{"compound": "L10 PtFe (110)", "system": "slab thickness = 7.6 Å", "method": "WC", "net moment [μB per atom]": 1.7}
{"compound": "awaruite (FeNi3)", "system": "(111) facet, slab thickness = 8.2 Å", "method": "WC", "net moment [μB per atom]": 1.2}